Compound	Symmetry	System	Functional	Remark	Result
ordered TiMo0.5W0.5Ge2Si2	No. 5	-	r²SCAN+rVV10	doubtful: it includes the strain energy of another functional's geometry	enthalpy of formation -0.28 eV atom⁻¹
GeSiC	C2/m	(010) surface, 6.9 Å film	LDA	-	electron work function 4.61 eV
delta3-MoN	-	neutral Mo vacancy ($\mathrm{V_{Mo}}$) (site 2 of 2), 32-atom simulation cell, Mo-rich chemical potentials	GGA-PBE	-	E$_f$ 0.98 eV
ordered PtGe$_{0.5}$Si$_{0.5}$(010) slab	P2$_1$/m	thickness t = 3.7 Å	BLYP	doubtful: it includes the strain energy of another functional's geometry	surface energy σ 0.45 J m-2
In2GaAlO6	R3	Cd substituting for Ga, 1 in 4	GGA-PBEsol	-	unit-cell parameter a 5.253 Å; lattice parameter c 13.79 Å; mean dopant–neighbour distance over the 6 closest atoms 2.224 Å; relative change in mean atomic volume 3.168 %
ordered Sr$_{0.5}$Ca$_{0.5}$Br$_2$(11$\bar{2}$0) slab	R$\bar{3}$m	thickness t = 7.8 Å	RPBE	-	ionisation energy 5.58 eV
Rh$_5$Ir	-	slab cut parallel to the (100) plane, around 13 Å thick, {111} surface in the parent cubic setting, substitutional Co on the outermost Rh sites	GGA-PBE	-	average DOS within approximately ±0.2 eV of the Fermi level 1.362 states/eV per atom; spin polarisation near the Fermi level -15.06 %; largest atomic spin magnetic moment 1.972 μ_B
TiSi$_2$	-	slab cut parallel to the (001) plane, t ≈ 8 Å, outermost Ti atoms replaced with V	GGA-PBE	-	average DOS within approximately ±0.2 eV of the Fermi level 0.688 states/eV per atom